Computed values

Q: What does one-shot HSE06 on r²SCAN+rVV10 orbitals and geometries give for a nonpolar o-phase (Pbcn) ZrO2 (110) film with 4 layers of metal ions and vacuum on both sides (indexed on a 5.0 × 5.6 × 5.2 Å cell, with 2 H2O taken up on each face per 39 Å² cell) (remark: not checked against measurements; the Pbcn crystal isn't quite a minimum; it may have no barrier to the lower form; sensitive to the arrangement of H; only metastable)?
A: The ΔIP vs. bare film (bulk VBM reference, mean of both surfaces) is 0.33 eV.

Task: estimate the one-shot HSE06 on r²SCAN+rVV10 orbitals and geometries result for a free-standing (001) film of 6 cation layers cut from θ (C2/m) Al2O3 (indexed on a 11.8 × 2.9 × 5.6 Å cell, 2×1 cell, with 2 HCl taken up on each face per 34 Å² cell) (remark: not checked against measurements; sensitive to the arrangement of H).
Answer: ΔIP vs. bare film (bulk VBM reference, mean of both surfaces) 0.12 eV

Q: What does one-shot HSE06 on r²SCAN+rVV10 orbitals and geometries give for a substrate-free HfO2 film 8 cation layers thick, cut parallel to the (001) plane of the monoclinic P21/c crystal (with 2 H2O taken up on each face per 26 Å² cell) (remark: not checked against measurements; sensitive to the arrangement of H)?
A: The ΔIP vs. bare film (bulk VBM reference, mean of both surfaces) is -1.46 eV.

Q: What does one-shot HSE06 on r²SCAN+rVV10 orbitals and geometries give for a substrate-free Hf0.5Zr0.5O2 film 5 cation layers thick, cut parallel to the (101) plane of the tetragonal P42/nmc crystal (indexed on a 3.6 × 3.6 × 5.2 Å cell, Hf and Zr in alternate planes, with 3 NH3 taken up on each face per 45 Å² cell) (remark: not checked against measurements; it may have no barrier to the lower form; some molecules are loosely bound and turn easily; sensitive to the arrangement of H; only metastable)?
A: The ΔIP vs. bare film (bulk VBM reference, mean of both surfaces) is -1.82 eV.

Q: What does one-shot HSE06 on r²SCAN+rVV10 orbitals and geometries give for an unsupported ultrathin film of rutile-phase SnO2 (P42/mnm) consisting of 6 cation planes parallel to (100) (2×1 cell, with 2 × (O replaced by NH) on each face per 30 Å² cell) (remark: not checked against measurements; sensitive to the arrangement of H)?
A: The ΔIP vs. bare film (bulk VBM reference, mean of both surfaces) is -1.67 eV.

Q: What does one-shot HSE06 on r²SCAN+rVV10 orbitals and geometries give for a free-standing (001) film of 6 cation layers cut from anatase (I41/amd) TiO2 (2×2 cell, with 6 HF taken up on each face per 57 Å² cell) (remark: not checked against measurements; some molecules are loosely bound and turn easily; sensitive to the arrangement of H)?
A: The ΔIP vs. bare film (bulk VBM reference, mean of both surfaces) is 0.65 eV.

Q: What does one-shot HSE06 on r²SCAN+rVV10 orbitals and geometries give for a free-standing (100) film of 8 cation layers cut from rock salt (Fm-3m) MgO (2×2 cell, with 2 H2O taken up on each face per 35 Å² cell) (remark: not checked against measurements; sensitive to the arrangement of H)?
A: The ΔIP vs. bare film (bulk VBM reference, mean of both surfaces) is 0.18 eV.

Task: estimate the one-shot HSE06 on r²SCAN+rVV10 orbitals and geometries result for a free-standing (10-10) film of 6 cation layers cut from wurtzite (P63mc) AlN (2×1 cell, with 1 H2O taken up on each face per 31 Å² cell) (remark: not checked against measurements; sensitive to the arrangement of H).
Answer: ΔIP vs. bare film (bulk VBM reference, mean of both surfaces) -1.50 eV